Simulation summary

crystal & space group & theory & remark & highest-frequency Γ mode without LO–TO splitting [cm⁻¹] \\
\hline
ordered Zn₀.₅Hg₀.₅Se₀.₅Te₀.₅ & Pmm2, no. 25 & PBE & without LO-TO splitting & 172 \\